DFT results

r2SCAN ΔSCF gives an In atom (neighbours O at 1.99, 2.02, 2.15 and 2.24 Å; nearest metal Ga at 2.90 Å; 2.22 Å from the defect) at an O vacancy (charge +2; the missing O was bonded to 2 In and 1 Ga; nearest metals In at 2.2 Å, Ga at 2.3 Å, Zn at 2.8 Å and In at 3.3 Å) in low-density a-InGaZnO4 (ρ = 4.75 g/cm³) (remark: not checked against measurements; a learned potential made the glass; includes a lasting rearrangement of the glass; without the cell's charged background, about 0.2 eV higher per unit of positive charge) a core-level In 3d binding-energy shift (relative to its element's mean in the defect-free film) of 0.68 eV.